compound  symmetry  method  ΔHf [eV atom⁻¹]
Y-Co-In compound Y4Co3In16  P4/mmm  r2SCAN meta-GGA  -0.3
Cr-Ru compound CrRu5  Amm2  r2SCAN meta-GGA  0.0
vanadium manganese germanide V3Mn4Ge  Pmmm  r2SCAN meta-GGA  -0.3
potassium zinc oxide K3Zn2O4  C2/c  r2SCAN meta-GGA  -1.4
Ca-Ga-Sn compound Ca2GaSn2  P4/mbm  r2SCAN meta-GGA  -0.5
palladium gold germanide PdAu2Ge4  P2/m  r2SCAN meta-GGA  0.0
SrGeTe3  P2_1/c  r2SCAN+rVV10  -0.8
samarium protactinium selenide SmPaSe4  C2/m  r2SCAN+rVV10  -1.8